Bi2MgF12 (space group No. 2), 2D sheet, 2 monolayers; HSE12s; electron affinity 7.47 eV
VZnO3 (0 1 0) surface (space group No. 63), 20.3 Å thick film; DFT-LDA; electron affinity 4.94 eV
Ag3RbTe2 (1 1 0) surface (space group No. 12), 8.7 Å thick film; HISS+SOC; electron affinity 2.62 eV
Mg2SeI2, 2D sheet; MS2; electron affinity 3.33 eV